DFT results

At the HSEsol level, a (100)-oriented slab of KAlF4 (about 7 Å thick, orientation given in the ordered crystal's axes, with chlorine in place of the outermost fluorine) shows a calculated smallest direct gap of 6.533 eV.